Computed values

With AM05, we obtain for TlPbI3 in Cmcm, no. 63 an energy of formation of -0.70 eV per atom. With LDA, we obtain for the (100) surface plane of CuAl5 in Cmmm, no. 65 (5.9-Å-thick slab) a work function of 4.43 eV. With LDA, we obtain for the (11-20) surface plane of YTaC2 in R-3m, no. 166 (8.1-Å-thick slab) a surface energy of 2.88 J/m². Calculations on natisite-type Li2TiSiO5 with PBEsol yield a volume of 10.1 Å³ per atom.